Calculated properties

An O atom (bonded to 2 Ga and 1 Zn; 2.90 Å from the defect) at an O vacancy (charge 0; the missing O was bonded to 1 In, 2 Ga and 1 Zn; nearest metals Ga at 1.6 Å, In at 2.1 Å, Ga at 2.2 Å, Zn at 2.5 Å and Ga at 2.9 Å) in a-InGaZnO4 (low density, 4.75 g/cc) was studied in r²SCAN (remark: such values missed their lab check; a learned potential made the glass), where its NQCC C_Q for ¹⁷O equals 5.68 MHz and its quadrupolar asymmetry equals 0.46.

Within r2SCAN+rVV10, the reaction Si-N + H2S → Si-SH + H-N of one molecule with one Si-N bond in a-SiCN:H (39 at.% H, Si36N22C28H54) (attack at Si 4-fold coordinated by N, leaving N 3-fold coordinated by Si at 112° and 127° to the reacting bond, one 1.79 Å bond chosen for low product energy) (remark: this method missed its lab check on reaction energies; the glass is a bond-switching model) is found to have a Gibbs free energy of reaction at 25 °C with each gas at 1 bar of -0.62 eV, a Gibbs free energy of reaction at 400 °C with each gas at 1 bar of 0.00 eV and a Gibbs free energy of reaction at 900 °C with each gas at 1 bar of 0.77 eV.

The Pt interstitial (Pt_i) in beta-Si3N4 (P6_3/m, no. 176) (charge +1, spin 1/2, about Ci symmetry, nucleus: Si with 4 N at 1.73 to 1.78 Å, 3.45 Å from the atom with the most spin, mean of 4 alike) was studied in r2SCAN on HSE06 geometries (remark: the isotropic part lacks core polarization), where its A_iso(²⁹Si) equals 2.63 MHz and its b(²⁹Si) (A∥ = a + 2b) equals 0.31 MHz.

Within r2SCAN+rVV10, the reaction Si-H* + ZrCp(NMe2)3 → Si-Zr(C5H5)(NMe2)2* + HNMe2 (ligand exchange on a hydrogen-ended surface) on Si(100)-2×1 with both atoms of every dimer capped by a single H (in-plane supercell area 1.18 nm²) is found to have a product-state bond length of the newly formed Zr–Si bond of 2.86 Å.

O at the Σ11(332)[1-10] STGB in bcc Mo (interstitial site, solute coverage 1.07 atoms/nm²) was studied in r2SCAN + Landauer transport (remark: this method missed its lab check on pure metals' clean boundaries; may not be converged), where its segregation-induced change in GB specific resistance equals 0.015 fΩ m², its RA equals 0.929 fΩ m², its mean reflection coefficient for electrons equals 52.8 % and its areal Landauer conductance equals 0.5683 ×10¹⁵ S/m².

The etch step (*O)3SiBr + HF(g) → (*O)2SiBrF + *OH (HF breaking the Si-O back bond) on hydroxylated (101) face of α-cristobalite (SiO2) bearing 4.9 Q³ silanols per nm² (A_cell = 1.63 nm²) was studied in rev-vdW-DF2//r2SCAN+rVV10 (remark: r2SCAN+rVV10 missed its lab check on barriers), where its intrinsic activation barrier (referenced to the adsorbed reactants) equals 1.50 eV, its transition state energy ETS referenced to the free reactants equals 0.93 eV, its reverse barrier equals 0.19 eV and its Ea,overall (largest value of later-state energy minus earlier-state energy) equals 1.50 eV.

wurtzite Al0.67Sc0.33N in which Zn replaces 4.17% of the cations and O replaces 4.17% of the anions (no applied stress, one SQS realization with cell contents Al30Sc16Zn2N46O2) was studied in LDA, where its low-frequency dielectric constant for E ⊥ c, clamped cell equals 9.82 and its c-axis static dielectric constant, strain-clamped equals 15.44.

the reaction SiH2N(C(CH3)(NCH3))(CH3)* → Me-amd* + SiH2* on Cu(111) (Me-amd: N,N'-dimethylacetamidinate) was studied in harmonic transition-state theory on RPBE//rev-vdW-DF2, where its base-10 logarithm of the forward reaction rate constant in s⁻¹ at 200 °C equals 3.4, its base-10 logarithm of the forward reaction rate constant in s⁻¹ at 300 °C equals 5.0, its base-10 logarithm of the forward reaction rate constant in s⁻¹ at 400 °C equals 6.1 and its log10 of the site-normalized backward rate constant in s⁻¹ at unit coverages, 300 °C equals 9.3.

Within scalar-relativistic LDA, a two-atom system of uncharged O and Ag in free space (zero of energy at infinitely separated atoms, lowest electronic state obtained) (remark: not checked against measurements) is found to have a two-body interaction energy at 1.8 Å separation of -3.018 eV.

Within optB88-vdW//rev-vdW-DF2, the reaction cyclo[CH2CHCHCHCHCH]* → C6H6* + H* on Ru(10-11) (remark: not checked against measurements) is found to have a surface reaction energy ΔE, each adsorbate in its own cell of -0.66 eV.

the gas-phase reaction HfCpCl3 + Si(OH)(OSiH3)3 → Hf(OSi(OSiH3)3)CpCl2 + HCl (second reactant: a molecular model of a lone silanol; surface modeled: silica) was studied in transition-state theory with Eckart tunneling on r2SCAN-D4//ωB97X-D3(BJ) (remark: not checked against measurements; overstated, as the saddle lies below the reactants), where its common logarithm of the high-pressure limiting rate coefficient in cm³ molecule⁻¹ s⁻¹ at 100 °C equals -17.1, its common logarithm of the high-pressure limiting rate coefficient in cm³ molecule⁻¹ s⁻¹ at 200 °C equals -17.2, its common logarithm of the high-pressure limiting rate coefficient in cm³ molecule⁻¹ s⁻¹ at 300 °C equals -17.3 and its common logarithm of the high-pressure limiting rate coefficient in cm³ molecule⁻¹ s⁻¹ at 400 °C equals -17.3.

Within RPBE at r2SCAN's lattice, a vacancy of N next to interstitial H in wurtzite GaN (P63mc) (charge 0, Cs symmetry) is found to have an interatomic distance d_H–Ga from the defect H, averaged over 2 adjacent Ga atoms of 1.667 Å.

Within r2SCAN on HSE06 geometries, C on N's site next to a vacancy of N in Si2N2O (Cmc21) (charge +3, spin 1/2, about C1 symmetry, nucleus: Si with 1 O at 1.62 Å, 2 N at 1.70 to 1.73 Å and 1 C at 1.85 Å, 1.85 Å from the atom with the most spin) is found to have a spin density integrated over the atom's Voronoi cell of 0.007 electrons.

loss of one H atom from adsorbed SiH3OH to the surface, forming SiH2OH* and H*, on Si-terminated Mo5Si3(110) was studied in optB88-vdW//rev-vdW-DF2 (remark: the same calculation in rev-vdW-DF2 missed its lab check; only an estimate, as no saddle converged), where its energy barrier for the surface reaction from the adsorbed initial state equals 0.27 eV and its energy of the activated complex relative to the reactant in the gas phase equals -0.97 eV.

a vacuum-separated HfO2 (101) slab containing 10 cation planes and constructed from the tetragonal structure (space group P42/nmc) (indexing cell: 3.6 × 3.6 × 5.2 Å, adsorbates: none) was studied in r2SCAN on r2SCAN+rVV10 geometries (remark: not checked against measurements), where its surface energy (mean of both faces) equals 1.3 J m-2, its energy with respect to the bulk monoclinic (P21/c) phase equals 330.9 meV per cation, its parent-crystal ΔE vs. bulk monoclinic (P21/c) equals 147.5 meV per cation and its absolute value of the vacuum-level discontinuity across the film equals 0.00 eV.

An inhibitor layer of acetic acid (bound by AcOH → C2H3O2* + ½ H2) on bare TiN(100) surface (in-plane cell area 1.78 nm²) was studied in rev-vdW-DF2//r2SCAN+rVV10 (remark: r2SCAN+rVV10 missed its lab check on layers' densities and losses), where its reaction energy per added molecule from 0 to 0.6 per nm² equals -2.22 eV, its reaction energy per added molecule from 0.6 to 1.1 per nm² equals -2.26 eV, its reaction energy per added molecule from 1.1 to 1.7 per nm² equals -2.25 eV, its reaction energy per added molecule from 1.7 to 2.2 per nm² equals -2.27 eV, its reaction energy per added molecule from 2.2 to 3.4 per nm² equals -2.27 eV and its reaction energy per added molecule from 3.4 to 3.9 per nm² equals -2.26 eV.

Within r2SCAN on r2SCAN+rVV10 geometries, the reaction Si-O + HF → Si-F + H-O of one molecule with one Si-O bond in amorphous SiOC (9 at.% C, no H, modeled as Si42C10O64) (lowest value found among bonds of this type) (remark: the same calculation in r2SCAN+rVV10 missed its lab check on reaction energies; the glass is a bond-switching model) is found to have a reaction energy ΔE referenced to the isolated molecule and the bare glass, negative if favorable of -1.79 eV.

the gas-phase dissociative electron attachment e⁻ + InMePh → InMe⁻ + Ph was studied in PBE0-D3(BJ)//ωB97X-D3(BJ) (remark: not checked against measurements), where its reaction threshold energy from thermochemistry at 0 K equals 1.31 eV.

Within r2SCAN-D4/SMD//B3LYP-D4, the oxidative reaction of H2O2 with the Si–H bond of the silicon model cluster SiH2(SiH3)–H in aqueous medium (3 additional explicit water molecules, 1 M etchant, single-step oxidation) (remark: this method missed its lab check) is found to have a reactant-complex free energy at 25 °C, referenced to the free reactants of 29.0 kJ/mol, a ΔGTS vs. isolated reactants (Si–O + H–O formation, Si–H + O–O scission, T = 25 °C) of 103.8 kJ/mol and a G_rel of the product complex (25 °C, reference: infinitely separated reactants) of -389.9 kJ/mol.

the gas-phase reaction GeCl3(NEtMe) → GeCl3 + NEtMe was studied in a collision-limit estimate on r2SCAN-D4//PBE0-D3(BJ) (remark: not checked against measurements), where its log₁₀ of the upper-bound high-pressure-limit rate coefficient in s⁻¹ at 200 °C equals -9.5, its log₁₀ of the upper-bound high-pressure-limit rate coefficient in s⁻¹ at 300 °C equals -4.4 and its log₁₀ of the upper-bound high-pressure-limit rate coefficient in s⁻¹ at 400 °C equals -0.8.

The etch step (*C)2SiF2 + HF(g) → (*C)SiF3 + *CH (HF breaking the Si-C back bond; once the site has reacted with 1 HF) on (0001) face of 4H-SiC with one hydrogen atom bonded to every surface silicon atom (A_cell = 0.98 nm²) was studied in RPBE//r2SCAN+rVV10 (remark: not checked against measurements; on the hexagonally stacked one of this polytype's two terraces; other bonds change too), where its reaction energy from separated reactants to product equals -0.49 eV.

TiO2 in its anatase form (monodomain C2/c phase under +0.5% (112) epitaxial strain, ideal anatase axes chosen so that a ≤ b, 0 K, lattice vectors fixed) was studied in r2SCAN+rVV10 with PBEsol's Born charges and ε∞ (remark: this method missed its lab check), where its lowest principal static k-value equals 28.0, its intermediate principal static dielectric constant equals 58.2 and its largest principal component of the total (electronic + ionic) static dielectric tensor equals 60.4.

(Zn, V) co-doped layered hexagonal AlN with 4.17% Zn and 2.08% V on the cation sites, layers held flat (no applied stress, one SQS realization with cell contents Al45Zn2VN48) was studied in LDA (remark: not checked against measurements), where its relative energy with respect to the wurtzite phase equals 173.3 meV per formula unit.

Interstitial Ti in ceria (CeO2) (Fm-3m) was studied in r2SCAN with HSE06 band edges (remark: a lower state may be missing; a further charge may be stable), where its max. stable charge state q equals 4 e and its lower end of the stable charge-state range equals 2 e.

AlH2(CH3CH(CH3)O) adsorbed on Al-terminated γ-TiAl(110) was studied in optB88-vdW//rev-vdW-DF2 (remark: the same calculation in rev-vdW-DF2 missed its lab check; some starts fell apart, so it may be short-lived), where its adsorbate binding energy (negative = attractive) equals -2.39 eV and its E_f (vs. Al(s), CH4(g), H2O(g), H2(g)) equals -0.43 eV.

The F interstitial (F_i) in hexagonal TaSi2 (P6_222, no. 180) was studied in r²SCAN, where its defect relaxation volume (243-site supercell) equals 13.9 Å³, its separation between the defect atom and its nearest Si neighbour equals 1.71 Å and its Bader net charge of the fluorine atom forming the defect equals -0.97 e.

Within r²SCAN, GaN (P63mc) with Zn on 2.78% of the Ga sites (1.2×10²¹ cm⁻³) (periodic array of neutral dopants, at the undoped r2SCAN lattice, no spin-orbit coupling) (remark: not checked against measurements) is found to have a spectral weight of the unfolded band at the Fermi surface of 64 %, a site-projected band weight on Zn (Fermi surface) of 7.8 % and a replaced-atom character of the undoped band at the Fermi surface of 0.6 %.

An O atom (neighbours Ga at 1.85 Å (which has 4 O), Ga at 1.99 Å (5 O), In at 2.15 Å (6 O); 2.32 Å from the defect) at interstitial H (charge -1; as H on metal; nearest metals Ga at 1.6 Å, Ga at 2.0 Å, Ga at 2.4 Å, In at 3.1 Å and Ga at 3.2 Å) in In-Ga-O in the amorphous phase (In:Ga at. ratio 1:5) was studied in HSE06 on r2SCAN geometries (remark: such values missed their lab check; a learned potential made the glass; usually not the lowest form at this charge), where its NQCC C_Q for ¹⁷O equals 5.94 MHz and its quadrupolar asymmetry equals 0.83.

Within harmonic transition-state theory on r2SCAN+rVV10//rev-vdW-DF2, CH2C(C)CH2* dissociation into CH2CC* and CH2* on the Al-terminated θ-CuAl2(001) surface (remark: the same calculation in rev-vdW-DF2 missed its lab check on barriers; the surface itself rearranges) is found to have a base-10 logarithm of the forward reaction rate constant in s⁻¹ at 200 °C of -3.9, a base-10 logarithm of the forward reaction rate constant in s⁻¹ at 300 °C of -0.8, a base-10 logarithm of the forward reaction rate constant in s⁻¹ at 400 °C of 1.3 and a log10 of the site-normalized backward rate constant in s⁻¹ at unit coverages, 300 °C of -1.7.

Within r2SCAN + spin-orbit coupling, hexagonal Rh6MgAs4 (P-6m2, no. 187) (r2SCAN-relaxed structure) is found to have a ρλ along the a axis at constant λ of 23.9 ×10⁻¹⁶ Ω m², a resistivity–mean free path product for transport along c, constant-λ approximation of 23.8 ×10⁻¹⁶ Ω m² and a ρ0λ from the directionally averaged conductivity in the constant-mean-free-path approximation of 23.9 ×10⁻¹⁶ Ω m².

Within r2SCAN on r2SCAN+rVV10 geometries, an isolated slab with 5 metal-atom layers built from bulk P21/c ZrO2 in the (111) orientation (adsorbate density 1 H2O/49 Å² on each face) (remark: not checked against measurements; sensitive to the arrangement of H) is found to have an absolute value of the vacuum-level discontinuity across the film of 0.00 eV.

the second transition state in the aqueous cleavage of the Si-H bond of SiH(GeH3)F-H (a cluster model of SiGe) by water (3 further explicit waters, in pure water, associative path; at this point: Si-H breaks and H transfer) was studied in ωB97M-V/SMD//B3LYP-D4, where its Si–H(leaving group) Wiberg bond index equals 0.38, its intrinsic atomic orbital partial charge on the central silicon atom equals 1.18 e and its leaving H atom charge (IAO) equals -0.27 e.